Within PBEsol+SOC, Co3Fe (space group P63/mmc) is found to have a magnetization M of 1.8 μ_B/atom.
Within LDA+SOC, monoclinic Ni4PtFe3 (space group No. 12) is found to have a magnetization M of 1.3 μ_B/atom.
trigonal CrV2S4Se2 (space group No. 156) ((0001) biaxial strain, ε = +1.5%) was studied in HSE06 (remark: doubtful: the run may have ended in a false, metastable or unconverged electronic or spin state), where its magnetization M equals 0.2 μ_B/atom.
tetragonal SnGaPt4Y4 (space group No. 83) was studied in PBEsol, where its D(E) averaged from about 0.4 eV below to about 0.4 eV above EF equals 0.565 states/eV per atom.
orthorhombic CoMnSi (space group No. 62) (under biaxial strain of +3% in the (001) plane, other dimensions fixed) was studied in AM05, where its magnetization M equals 1.2 μ_B/atom.
Within SCAN, MgCu4Sn (space group F-43m) is found to have a theoretical electronic band gap of 0.0 eV.
tetragonal Sr4SbAsBr2 (space group No. 119) was studied in LDA, where its formation energy per atom equals -1.8 eV per atom.
monoclinic Nb2Hf2B3 (space group No. 12) was studied in PET-MAD-S 1.6 (machine-learned potential) (remark: without LO-TO splitting), where its highest optical phonon frequency at Γ equals 606 cm⁻¹.
cubic ZnNi4Sc (space group No. 216) ((001) biaxial strain, ε = +1.5%) was studied in HSE06, where its theoretical electronic band gap equals 0.0 eV.
orthorhombic Li5NBr2 (space group No. 71) ((001) biaxial strain, ε = +1.5%) was studied in DD-RSH-CAM, where its theoretical lowest direct band-gap energy E_dir equals 4.447 eV.
Within LDA, hexagonal TlLaSeTe (space group No. 187) (remark: doubtful: it includes the strain energy of another functional's geometry) is found to have a formation energy per atom of -1.2 eV per atom.
Within PBEsol, monoclinic TiWSr2O6 (space group No. 12) (-1.6% uniaxial strain parallel to [100]) is found to have a cell parameter a of 9.667 angstrom, a unit-cell parameter b of 5.580 angstrom, a unit-cell edge length c of 5.540 angstrom, a calculated density of 6.927 g/cm^3, a mean nearest-neighbour distance of 2.108 angstrom and a shortest O–neighbor distance in the first coordination shell of 1.949 angstrom.